Calculated properties

At the r²SCAN level, the (010) face of La3Ni4Si2 (C2/m, #12) (8.0 Å thick) shows a work function of 3.45 eV.

According to HSE, substitutional chlorine on the tellurium site (next to 2 Mn and 1 Ti) in a sheet of Ti2MnTe6 (1 in every 18 substituted) (remark: doubtful) has a work function of 5.17 eV.

At the rVV10 level, a sheet of NbSn2S6 (C2/m) (1 layer) shows a work function of 5.86 eV.

At the GGA-PBEsol level, the (100) surface of MgNi2P2 (I4/mmm) (7.6 Å film) shows a work function of 4.48 eV.

At the r²SCAN level, the (11-20) surface of Co3NiCu3 (R3m) (6.2 Å film) shows a work function of 4.42 eV.

According to GGA-PBEsol, the (010) face of BaPd2Al5 (Immm, #71) (11.0 Å thick) has a work function of 3.65 eV.

At the BEEF-vdW level, a (100) film of LaZn2GaAl (about 10 Å thick ({100} on the underlying tetragonal axes), with Pb for the outermost Al) shows a work function of 4.00 eV.

At the GGA-PBEsol level, the (10-11) face of mu-Ta7Ni6 (4.2 Å thick) shows a work function of 4.38 eV.

According to GGA-PBEsol, the (11-20) face of LaNiSb (P6_3/mmc, #194) (10.9 Å thick) has a work function of 3.70 eV.

According to HISS, a (101) thin film of Ta3B2 (t ≈ 9 Å, outermost Ta atoms replaced with Hf) has a work function of 3.51 eV.

At the r²SCAN+SOC level, the (001) face of Zr2IrP (P2_1/m, #11) (7.1 Å thick) shows a work function of 2.48 eV.

According to GGA-PBEsol, the (111) face of Ni6In2N (Fm-3m, #225) (13.0 Å thick) has a work function of 4.87 eV.

According to r²SCAN, a (110) thin film of CrAl (thickness ≈ 11 Å) (remark: doubtful) has a work function of 4.34 eV.

At the GGA-PBEsol level, the (110) surface of V3W6Cr2 (C2/m) (12.7 Å film) shows a work function of 4.66 eV.

According to GGA-PBEsol, the (100) face of Y2Cr2CSi2 (C2/m, #12) (12.8 Å thick) has a work function of 3.69 eV.

According to MS-B86bl, the (100) face of Pt2AuGa2 (P4/mbm, #127) (7.4 Å thick) has a work function of 4.93 eV.